First-principles data

compound  symmetry  measured  method  shear modulus G [GPa]  Young's modulus [GPa]
NiPd6InTe  P4/mmm, no. 123  -  r²SCAN  47  127
(H3O)LiSO4  Pna2_1, no. 33  -  r²SCAN  16  41
CrTa17N9  Cm  -  r²SCAN  154  392
ZnBe3Mo4N8  R3m, no. 160  -  GGA-PBEsol  149  380
TeSeO4  Ima2, no. 46  -  r²SCAN  22  55
Zr3O  P6_222, no. 180  -  GGA-PBEsol  66  170
Nb5Si3  I4/mcm  Young's modulus = 330 GPa  r²SCAN  135  332
SrLaNiCoO6  I-4, no. 82  -  r²SCAN  74  195
Ti2Cr2AlC3  P63/mmc  -  GGA-PBEsol  150  362
Cr2Nb3N6  P6_3/mcm, no. 193  -  r²SCAN  139  349
half-Heusler MnCoSb  F-43m, no. 216  -  r²SCAN  61  153
Sb4Si2Te3  P-3m1, no. 164  -  r2SCAN+D4  19  47
Zn2SiO4-III  Pnma  -  GGA-PBEsol  37  96
W4Tc  R-3m, no. 166  -  r²SCAN  154  399
LuCu3O4  Pm-3n, no. 223  -  r2SCAN+U  51.1  140
SbICl2  P-1, no. 2  -  r2SCAN+rVV10  3  8